DFT results

Task: estimate the PBE result for Zn₄Se₂STe (Pmm2).
Answer: E_form -0.6 eV atom⁻¹

Task: estimate the LDA result for FeB-type hafnium monosilicide (remark: doubtful: it includes the strain energy of another functional's geometry).
Answer: E_form -0.9 eV atom⁻¹
When HfSi (Pnma) is measured, the formation enthalpy is -34 kcal/mol, or -0.737 eV/atom (298 K, listed as formation energy).

Task: estimate the HSE06@PBE result for ordered Hf₀.₅Zr₀.₅O₂(0 0 1) surface (P2₁/c) (film thickness 8.1 Å).
Answer: E_vac − E_CBM 2.5 eV

Task: estimate the r2SCAN result for a neutral N vacancy (site 1 of 3) in Ta2Nb3N5 (P-6m2) (40-atom cell).
Answer: mean outward NN displacement Δr around the defect 0.014 Å and greatest distance moved by any host atom 0.024 Å

Q: What does PW91 give for a silver dopant on a silicon site (site 1 of 2) in ordered Ge₀.₂₅Si₀.₇₅O₂ (Immm) (site fraction 1/9) (remark: doubtful: the moment doesn't fit the electron count, so bands are partly filled on this k-mesh)?
A: The theoretical maximum bandgap in the neighbourhood of the Fermi energy is 2.200 eV and the theoretical gap between the highest occupied and lowest unoccupied levels is 0.000 eV.

Task: estimate the rev-vdW-DF2 result for the (101) surface of CuO (P42/mmc) (10.1 Å film).
Answer: theoretical band gap E_g 0.0 eV

Task: estimate the PBE+D3 result for a sheet of PbF4 (I4/mmm) (2 layers).
Answer: electron band mass 0.87 m0

Task: estimate the PBE+D3 result for the neutral oxygen vacancy (next to 1 Ge and 2 Sn) in Sn₂GeSiO₈ (Cmmm) (pure-element reservoirs, 24-atom supercell) (remark: doubtful: it includes the strain energy of another functional's geometry).
Answer: ΔE_f 3.3 eV